Calculated properties

the sublimation 1/2 Ga2(C5H8N3)2(Me)4(s) → GaC7H14N3(g) (C5H8N3 has SMILES C1CN2CC[N-]C2=N1) (molecular crystal, P-1, Z = 2 per primitive cell, hypothetical packing taken from the Al analogue, ordered model of a disordered structure) was studied in r²SCAN-D4//rev-vdW-DF2 (remark: the same calculation in rev-vdW-DF2 missed its lab check on differences between like compounds), where its sublimation energy excluding zero-point and thermal contributions equals 197.4 kJ mol⁻¹ and its latent heat of sublimation at 298 K, estimated by subtracting 2RT from the static energy equals 192.5 kJ mol⁻¹.
the sublimation Ga2(OtBu)2(Me)2Cl2(s) → Ga2(OtBu)2(Me)2Cl2(g) (molecular crystal, space group P21/c, 2 formula units per primitive cell) was studied in PBE0-D4//rev-vdW-DF2 (remark: the same calculation in rev-vdW-DF2 missed its lab check on differences between like compounds), where its sublimation energy excluding zero-point and thermal contributions equals 100.2 kJ mol⁻¹, its latent heat of sublimation at 298 K, estimated by subtracting 2RT from the static energy equals 95.3 kJ mol⁻¹ and its DFT-D4 dispersion term in the electronic sublimation energy equals 96.2 kJ mol⁻¹.